First-principles data

Ni3PdN [Pm-3m] by r2SCAN → lightness (L*) 74, CIELAB a* (+ red, − green) 6, b* value 9, CIELAB chroma 11